- rutile VO2, (100) surface plane, 9.1 Å thick film: LDA (remark: doubtful: it includes the strain energy of another functional's geometry) surface energy γ 1.0 J/m^2
- MnZnPd2 (Pmmm), (110) surface, 4.5 Å film: RPBE (remark: doubtful: it includes the strain energy of another functional's geometry) surface energy γ 1.2 J/m^2
- rutile (TiO2), (100) surface plane, 9.2 Å thick film: PBEsol surface energy γ 0.8 J/m^2 [observed: TiO2 (rutile, P42/mnm): mean surface energy 2.2 J/m² (calorimetry)]
- NiAl5 (C2/m), (100) surface, 20.0 Å film: LDA surface energy γ 0.9 J/m^2
- InAl2P2As (#156), (11-20) surface plane, 8.0 Å thick film: PET-OMat-S (machine-learned potential) surface energy γ 0.6 J/m^2
- fcc Ag, (001) surface plane, 8.3 Å thick film: PBEsol (remark: doubtful: it includes the strain energy of another functional's geometry) surface energy γ 1.1 J/m^2 [observed: Ag (Fm-3m): mean surface energy 1.13 J/m² (solid-vapor interface)]
- ordered Cd0.5Zn0.5Te (#156), (11-20) surface plane, 11.3 Å thick film: WC (remark: doubtful: it includes the strain energy of another functional's geometry) surface energy γ 0.2 J/m^2
- Al3P2As (#31), (100) surface plane, 7.9 Å thick film: LDA surface energy γ 1.0 J/m^2
- NiAgAl2 (#166), (11-20) surface plane, 5.6 Å thick film: PBEsol surface energy γ 1.4 J/m^2
- B2 CoAl, (110) surface plane, 18.1 Å thick film: PBE surface energy γ 2.1 J/m^2
- ordered Al0.4In0.2Ga0.4P0.6As0.4 (#8), (010) surface plane, 8.0 Å thick film: r2SCAN (remark: doubtful: it includes the strain energy of another functional's geometry) surface energy γ 0.8 J/m^2
- TiPdSi2 (#31), (010) surface plane, 5.7 Å thick film: PBE (remark: doubtful: it includes the strain energy of another functional's geometry) surface energy γ 0.8 J/m^2